Computed values

## Tl2AgPbBr5 [Cmc21]
r2SCAN+rVV10 results
Pb 6s-band center vs. VBM (occupied states): -6.75 eV
lead 6p occupation number per atom: 1.4
bromine 4p occupation number per atom: 5.4
Br 4p-band center vs. VBM (occupied states): -1.97 eV

## Cs2AgYI6 [Fm-3m]
r2SCAN+rVV10 results
I 5p-band center vs. VBM (occupied states): -1.45 eV

## CsTlHgTe2 [P2/c]
r2SCAN+rVV10 results
Hg 5d-band center vs. VBM (occupied states): -7.29 eV
tellurium 5s occupation number per atom: 1.8
Te 5s-band center vs. VBM (occupied states): -10.65 eV
tellurium 5p occupation number per atom: 4.7
Te 5p-band center vs. VBM (occupied states): -1.82 eV

## CsBiHgCl6 [P312]
r2SCAN+rVV10 results
Hg 5d-band center vs. VBM (occupied states): -5.01 eV
chlorine 3p occupation number per atom: 5.6
Cl 3p-band center vs. VBM (occupied states): -1.46 eV

## PtIn2I8 [C2/m]
r2SCAN+rVV10 results
I 5p-band center vs. VBM (occupied states): -1.82 eV

## YIn2PuSe4 [P2/m]
r2SCAN+rVV10 results
Pu 5f-band center vs. VBM (occupied states): -0.84 eV
selenium 4p occupation number per atom: 4.5
Se 4p-band center vs. VBM (occupied states): -2.94 eV

## Cs2Pt3NpS6 [Fmmm]
r2SCAN+rVV10 results
Np 5f-band center vs. VBM (occupied states): -0.61 eV
sulfur 3p occupation number per atom: 4.6
S 3p-band center vs. VBM (occupied states): -2.90 eV

## copper aluminium ditelluride (CuAlTe2) [Pm]
r2SCAN+rVV10 results
Te 5p-band center vs. VBM (occupied states): -3.23 eV